| Formula | Symmetry | System | Method | Remark | Energy relative to the Pm-3m structure [meV/atom] |
|---|---|---|---|---|---|
| hexagonal YAlO<sub>3</sub> | - | - | GGA-PBE | doubtful | -76.29 |
| cubic perovskite PbZrO<sub>3</sub> | - | relaxed from Pmmm | GGA-PBEsol | - | 0.00 |
| Sn | Pm-3m, no. 221 | relaxed from R-3m | WC | doubtful: it includes the strain energy of another functional's geometry | -13.58 |
| PbHfO3 | P4mm | - | GGA-PBE | doubtful: it includes the strain energy of another functional's geometry | -10.22 |
| cubic PbTiO3 | Pm-3m | started as Pmmm | GGA-PBEsol | - | 0.00 |
| orthorhombic KNbO<sub>3</sub> | - | starting from the Pm structure | GGA-PBEsol | - | -5.94 |
| S | P3<sub>1</sub>21, no. 152 | - | PET-OMAD-S (machine-learned potential) | doubtful: it includes the strain energy of another functional's geometry | -397.8 |
| NaNbO<sub>3</sub> | P4mm, no. 99 | - | WC | doubtful: it includes the strain energy of another functional's geometry | -5.67 |